First-principles data

Calculations on an In_Cd center in cubic CdTe (charge +1, atom: Te with 1 In at 2.83 Å and 3 Cd at 2.89 Å, 2.8 Å from the defect) with PBEsol ΔSCF on r2SCAN geometries (remark: such values missed their lab check, which had only other elements) yield a Te 3d binding energy shift with respect to the pristine bulk of 0.49 eV.